Simulation summary

Q: What does HSE give for a Ca dopant on a Cu site in cubic dicopper oxide in Pn-3m (with the pure elements as reservoirs) (remark: not checked against measurements)?
A: The formation energy with Fermi level in mid gap is -2.27 eV, the most stable charge with Fermi level in mid gap is 1 e, the formation energy with Fermi level at valence band top (charge +1) is -3.29 eV and the formation energy with Fermi level at valence band top (charge 0) is -1.59 eV.

Task: estimate the HSE06 on r2SCAN geometries result for beta-Ga2O3 (C2/m) containing 1.6×10²¹ tantalum atoms per cubic centimeter in place of 4.17% of its gallium atoms (periodic array of neutral dopants, site beside 6 O, at the undoped r2SCAN lattice, no spin-orbit coupling) (remark: not checked against measurements).
Answer: magnetic moment per dopant 1 μB, magnetic moment on Ta 0.74 μB and magnetic moment on Ta's neighbors -0.01 μB

Q: What does LC-ωPBE-D3(BJ)/SMD//B3LYP-D4 give for the aqueous SiF3-OSi(OH)F2 + HF + H3O⁺ reaction (Si–O cleavage, SiO2 cluster model) (3 further explicit waters, etchant at 1 mol/L, its parts already together, associative path) (remark: this method missed its lab check; the change with temperature is unreliable)?
A: The log10 of the Eyring rate per bond in s⁻¹ (80 °C, 1 mol/L of preassociated etchant) is 4.5.

Task: estimate the r²SCAN result for an O atom (bonded to 1 In, 1 Ga and 1 Zn; 2.44 Å from the defect) at interstitial H (charge -1; as H on metal; nearest metals Ga at 1.7 Å, In at 1.8 Å, Zn at 2.7 Å, In at 3.2 Å and In at 3.3 Å) in amorphous 3:1:1 indium-gallium-zinc oxide (remark: such values missed their lab check; a learned potential made the glass; usually not the lowest form at this charge).
Answer: quadrupole coupling C_Q of ¹⁷O 3.59 MHz and field-gradient asymmetry η 0.43

Q: What does rev-vdW-DF2 on r2SCAN+rVV10 geometries give for the reaction Si-O + HF → Si-F + H-O of one molecule with one Si-O bond in Si22C22O33H66 model of organosilicate glass (SiCOH) with a methyl-to-silicon ratio of 1 (at one 1.62 Å bond picked as typical, with the attacked Si bonded to 3 O and 1 C, and the leaving O to 2 Si at an angle of 150° to the bond) (remark: not checked against measurements; the glass is a bond-switching model)?
A: The energy of the molecule beside the bond before it reacts (relative to the free gas and the empty glass) is -0.46 eV.

Task: estimate the transition-state theory on ωB97M-V//r2SCAN+rVV10 result for the reaction Ru(tmm)(CO)3 → Ru(tmm)(CO)2* + CO (Ru(tmm)(CO)3 = tricarbonyl(trimethylenemethane)ruthenium) at a full inhibitor layer of CF3COOH (bound by CF3COOH + NH2* → C2O2F3* + NH3; 3.4 per nm²), less one molecule per cell, on a-Si3N4 with 4.3 NH2/nm² and 4.3 NH/nm² (1.16 nm² cell, gas at 10 Pa) (remark: not checked against measurements; an unconfirmed saddle; its edge-sharing tetrahedra may be unusually reactive; one patch of a glass that a learned potential made; the slab has a lower form; with estimated vibrations).
Answer: Arrhenius activation energy of the reaction from the adsorbed state (250 °C) 1.67 eV, log10 of the rate constant of the reaction from the adsorbed state in s⁻¹ (250 °C) -2.6, log10 of the reverse rate constant in s⁻¹ (250 °C) 6.2 and log10 of the reaction probability per collision (250 °C) -13.7

Q: What does RPBE on r2SCAN+rVV10 geometries give for single Mo atom on freestanding h-BN monolayer with a 21.8° tilt grain boundary of pentagon-heptagon (5-7) pairs containing N-N bonds (remark: not checked against measurements; the highest hop lies on one face, not in the crossing)?
A: The barrier to pass through the sheet from its deepest site is 2.58 eV.

Task: estimate the ωB97M-V/SMD//B3LYP-D4 with no outer waters result for aqueous [Ca(NH3)(OH)(H2O)4]⁺ (octahedral, singlet).
Answer: Wiberg bond order from Ca to ammonia 0.08, Wiberg bond order from Ca to hydroxide 0.11 and Wiberg bond order from Ca to water 0.06

Q: What does RPBE//rev-vdW-DF2 give for the elementary step *BBr → *B + *Br on Mo(110)?
A: The activation barrier from the adsorbed reactant is 0.19 eV.

Q: What does B2GP-PLYP-D3(BJ)//ωB97X-D3(BJ) give for e + CHF2CHF → CHF + CHF2+ + 2e (dissociative ionization, gas phase) (parent molecule: 1,2,2-trifluoroethyl radical) (remark: not checked against measurements)?
A: The thermochemical threshold energy at 0 K is 12.49 eV.

Task: estimate the HSE result for a Si dangling bond (backed by three Si, a centre of the Pb family) near the interface of SiO2/Si(001) (0.9 Å into the Si from interface 1, total charge +1, reaction: Si-H + H in a bond of the channel → bare Si + H2) (remark: one path at one site in one model; the H2 is bound to the site; may include a change elsewhere in the stack; this method missed its lab check).
Answer: energy of the initial state relative to the neutral dangling bond alone, H2 in the gas and a hole at the valence edge of Si -0.69 eV, energy of the transition state relative to the neutral dangling bond alone, H2 in the gas and a hole at the valence edge of Si 0.59 eV and energy of the final state relative to the neutral dangling bond alone, H2 in the gas and a hole at the valence edge of Si 0.14 eV

Q: What does LDA on r2SCAN+rVV10 geometries give for tetragonal (P4mm) BaTiO3(001) sandwiched between short-circuited Cr(001) electrodes (17 cation planes thick, ending in BaO, bcc Cr strained to fit the film, abrupt single-domain model, polarity named as it started) (remark: not checked against measurements; the film lost most of its polarization as it relaxed; carriers spilled into the film in r2SCAN+rVV10, so barriers and fields reflect a pinned band edge, not the interface; rough, as the potential in the film isn't linear)?
A: The out-of-plane electric field in the film (negative if it opposes the polarization) is 0.0 MV/cm.

Task: estimate the PBEsol ΔSCF on HSE06 geometries result for an O atom (bonded to 4 La at 2.31 to 2.61 Å; 6.1 Å into the amorphous La2O3 from the interface) in a stack of La2O3 on SiO2 (both amorphous) (remark: atoms' shifts narrowly missed their lab check; one small model of the interface).
Answer: core-level O 1s binding-energy shift (relative to the mean line inside the amorphous La2O3) 0.21 eV, initial-state part of the O 1s shift (relative to the mean line inside the amorphous La2O3) 0.20 eV and final-state (screening) part of the O 1s shift (relative to the mean line inside the amorphous La2O3) 0.01 eV

Q: What does a collision-limit estimate on ωB97M(2)//PBE0-D3(BJ) give for the gas-phase reaction Ru(PhEt)(tBu-dad) → Ru(tBu-dad) + PhEt (PhEt: ethylbenzene, tBu-dad: 1,4-di-tert-butyl-1,4-diazabutadiene) (remark: not checked against measurements; far from the other functionals; a ground state's spin is unsure)?
A: The log10 of an upper bound on the high-pressure rate constant in s⁻¹ (200 °C) is -17.4, the log10 of an upper bound on the high-pressure rate constant in s⁻¹ (300 °C) is -10.6 and the log10 of an upper bound on the high-pressure rate constant in s⁻¹ (400 °C) is -5.9.

Task: estimate the transition-state theory on r2SCAN+rVV10 result for bis(cyclopentadienyl)ruthenium adsorbed on a full inhibitor layer of trimethoxy(propyl)silane (bound by Si(nPr)(OMe)3 → SiC5H13O2* + CH3O*; 1.7 per nm²), less one molecule per cell, on clean TiN(100) surface (1.78 nm² cell, gas at 10 Pa) (remark: not checked against measurements; with estimated vibrations).
Answer: log10 of the equilibrium fractional coverage by the intact molecule, ignoring reactions (250 °C) -4.1

Q: What does transition-state theory on optB88-vdW//r2SCAN+rVV10 give for the reaction C5H7O2* + H2O → Hacac + OH* at a full inhibitor layer of acetylacetone (enol) (bound by Hacac + OH* → C5H7O2* + H2O; 2.8 per nm²) on w-CoO(0001) with a bridging OH density of 5.7 × 10¹⁴ cm⁻² (Co native oxide model) (1.40 nm² cell, gas at 10 Pa) (remark: r2SCAN+rVV10 missed its lab check on layers' densities and losses; a higher saddle may lie on the way; a lower path may exist; the saddle may be that of another motion; this method nearly closes the oxide's gap)?
A: The log10 of the reverse rate constant in s⁻¹ (250 °C) is 12.7 and the log10 of the reaction probability per collision (250 °C) is -9.2.

Q: What does HSE06 on r2SCAN geometries give for a Ga atom (bonded to 4 O; to 5 O without the defect; 3.45 Å from the defect) at interstitial H (charge -1; as H on metal; nearest metals In at 1.8 Å, Ga at 2.1 Å, Ga at 2.6 Å, Ga at 2.8 Å and Ga at 2.8 Å) in a-InGaZnO4 cooled at a rate of 3 × 10¹² K/s (remark: such values missed their lab check; a learned potential made the glass; usually not the lowest form at this charge; includes a lasting rearrangement of the glass)?
A: The quadrupole coupling C_Q of ⁷¹Ga is -20.8 MHz.

Task: estimate the PBEsol ΔSCF on r2SCAN+rVV10 geometries result for a surface O atom (bonded to Hf, and to Hf of the adsorbate; accepting an H bond from O; 0.1 Å above the adsorbate-free surface's top heavy atom) beside reacted Hf(NMe2)4 (split into C6H18HfN3 (on Hf and O) and C2H7N (with H from the slab, with no bond to the surface)) on hydroxylated monoclinic HfO2(-111) surface (2.3 terminal OH/nm², 2.3 bridging OH/nm²) (coverage 0.76 per nm²) (remark: its lab check passed, but had no case like this; other products may be lower).
Answer: core-level O 1s binding energy (from the vacuum level of the adsorbate-free surface, calibrated to one measured line) 535.13 eV and core-level O 1s binding-energy shift (relative to the substrate's own line) -0.22 eV

Q: What does ωB97M-V//ωB97X-D3(BJ) give for the product complex of the gas-phase ligand exchange Cu(Me-amd) + SiH2Cl2 → CuCl + SiH2ClN(C(CH3)(NCH3))(CH3) (singlet; Me-amd: N,N'-dimethylacetamidinate) (remark: not checked against measurements)?
A: The enthalpy at 298 K relative to the separated reactants is -215.8 kJ/mol.

Task: estimate the r²SCAN result for the 21 non-hydroxyl O atoms (those within 4 Å of the defect) at an O vacancy holding two H (charge +2; as one H on metal and a hydroxyl; the missing O was bonded to 3 In and 1 Ga; nearest metals In at 2.1 Å, Ga at 2.1 Å, In at 2.4 Å, In at 2.6 Å and In at 3.3 Å) in amorphous In-Ga oxide (In:Ga = 2:1) (remark: not checked against measurements; a learned potential made the glass; without the cell's charged background, about 0.2 eV higher per unit of positive charge).
Answer: mean initial-state O 1s binding-energy shift (relative to the same atoms without the defect) 0.17 eV

Q: What does PBE0-D3(BJ)//ωB97X-D3(BJ) give for the polar dissociation of an isolated RuCl(CO) molecule to Ru(CO)⁺ and Cl⁻ by electron impact (remark: not checked against measurements; a ground state's spin is unsure)?
A: The thermochemical threshold energy at 0 K is 7.66 eV.

Task: estimate the transition-state theory on ωB97M-V//r2SCAN+rVV10 result for the reaction OH* + PhSH → SPh* + H2O (PhSH = benzenethiol) on a-SiO2 (4.1 OH/nm²) (1.45 nm² cell, gas at 10 Pa) (remark: r2SCAN+rVV10 missed its lab check on sticking probabilities; one patch of a glass that a learned potential made; the slab has a lower form).
Answer: log10 of the net rate per site in s⁻¹, ignoring competing reactions (150 °C) -14.7, log10 of the net rate per site in s⁻¹, ignoring competing reactions (250 °C) -12.3, log10 of the net rate per site in s⁻¹, ignoring competing reactions (350 °C) -10.7 and log10 of the net rate per site in s⁻¹, ignoring competing reactions (450 °C) -9.5

Task: estimate the HSE06+rVV10 on r2SCAN+rVV10 geometries result for one Nb atom on free-standing monolayer 1H-MoS2 with a 21.8° tilt boundary of pentagons and heptagons, with Mo-Mo bonds (where it lands, in a periodic sheet of 120 atoms) (remark: the cell has a second, opposite boundary).
Answer: highest filled level relative to the vacuum (on the atom's side) -5.69 eV and lowest empty level relative to the vacuum (on the atom's side) -4.93 eV

Q: What does r²SCAN give for an O atom (bonded to 2 In and 2 Zn; 3.37 Å from the defect) at interstitial H (charge +1; as a hydroxyl; nearest metals Zn at 2.5 Å, In at 2.6 Å, In at 2.6 Å, Zn at 2.6 Å and Zn at 2.9 Å) in amorphous In-Zn mixed oxide with a molar In-to-Zn ratio of 1:1 (remark: such values missed their lab check; a learned potential made the glass; includes a lasting rearrangement of the glass)?
A: The quadrupole coupling C_Q of ¹⁷O is 1.45 MHz and the field-gradient asymmetry η is 0.72.